First-principles data

Task: estimate the optB88-vdW result for BaCu2 [P6/mmm, hexagonal].
Answer: volume 24.7 Å3/atom

Q: What does r2SCAN+D3(BJ) give for Zr3Ti3Ge2As [P-62m] (+1% biaxial strain in the (0001) plane)?
A: The volume is 17.8 Å3/atom.

Q: What does r²SCAN give for BeHg6Se5Te2 [R3m, rhombohedral]?
A: The volume is 29.3 Å3/atom.

Q: What does r2SCAN+rVV10 give for Hf2AuNi [Amm2, orthorhombic]?
A: The volume is 17.9 Å3/atom.

Q: What does HISS give for BaCu2Sb2 [P4/nmm, tetragonal]?
A: The volume is 23.7 Å3/atom.

Q: What does PET-OMAD-S (machine-learned potential) give for Sc7GaN8 [P4/mmm, tetragonal]?
A: The volume is 11.0 Å3/atom.

Task: estimate the rVV10 result for Zr2PbGeS6Se2 [Cm, monoclinic].
Answer: volume 24.3 Å3/atom

Task: estimate the PBEsol result for LaPtGaN [P4/nmm, tetragonal].
Answer: volume 17.3 Å3/atom